Computed values

Mn₅Ga (Cmmm)
functional: PBEsol
volume: 11 Å³/atom

orthorhombic LaLuO₃, +2% [100] uniaxial strain
functional: r²SCAN+SOC
calculated band gap: 4.4 eV
experiment: unstrained LaLuO3 (perovskite, Pnma): optical gap = 5.6 eV

V3Ru (Immm), on the lattice of Nb3Ru
functional: r²SCAN+SOC
density of states within about 0.2 eV of the Fermi level: 0.837 states/eV per atom
mean Fermi velocity: 3.144 10⁵ m/s

InAlPSb (P2₁/m)
functional: PBEsol
lattice constant a: 3.667 Å
lattice constant b: 4.956 Å
lattice constant c: 9.739 Å
density: 5.534 g/cm³
mean distance to the nearest neighbour: 2.588 Å
β of the conventional cell: 92.98 °

WCo₃In₂ (P4/mmm)
functional: PET-OMat-S (machine-learned potential)
energy of formation: 0.1 eV/atom

Ti₂ZnN (C2/m)
functional: PET-OMat-S (machine-learned potential)
volume: 13 Å³/atom

Ca₆SSe₅ (C2/m)
functional: PBEsol
static permittivity: 12

MgZnSi₂P₄ (Cm)
functional: PET-OMAD-S+D3(BJ) (machine-learned potential)
shear modulus (Hill average): 36.84 GPa
Young's modulus (Hill average): 96.48 GPa
highest zone-centre vibration of the computed cell: 512.9 cm⁻¹
energy of mixing from MgSiP2 and ZnSiP2 in the Cm structure: 13.42 meV/atom
Poisson's ratio (Hill average): 0.309
longitudinal speed of sound in a polycrystal: 6.774 km/s